AlMoNbTi (P4mm) by vdW-DF3-opt1 → density of states N(E) averaged over approximately E_F ± 0.2 eV 0.472 states/eV per atom, avg. Fermi velocity v_F 3.123 10⁵ m/s
Cu2TiY (P4/mmm) by vdW-DF-cx → density of states N(E) averaged over approximately E_F ± 0.2 eV 1.110 states/eV per atom, avg. Fermi velocity v_F 2.488 10⁵ m/s, spin polarization near the Fermi level 29.81 %, largest local magnetic moment (spin contribution) 0.371 Bohr magnetons
CoFe2Mn (R-3m) by optB88-vdW → density of states N(E) averaged over approximately E_F ± 0.2 eV 1.344 states/eV per atom, avg. Fermi velocity v_F 2.244 10⁵ m/s, spin polarization near the Fermi level -3.02 %, largest local magnetic moment (spin contribution) 2.631 Bohr magnetons
MgHg3O4 (I4/mmm) by WC → density of states N(E) averaged over approximately E_F ± 0.2 eV 0.100 states/eV per atom
AgPt3 (Pmmm) by DFT (LDA) → density of states N(E) averaged over approximately E_F ± 0.2 eV 1.273 states/eV per atom, avg. Fermi velocity v_F 3.051 10⁵ m/s
AgCuTi4 (Cmmm) by HISS+SOC → density of states N(E) averaged over approximately E_F ± 0.2 eV 0.302 states/eV per atom
Nb2TiSi2 (P4/mbm) by DFT (r2SCAN) → density of states N(E) averaged over approximately E_F ± 0.2 eV 0.247 states/eV per atom
Ti2S (P63/mmc) by BEEF-vdW → density of states N(E) averaged over approximately E_F ± 0.2 eV 0.735 states/eV per atom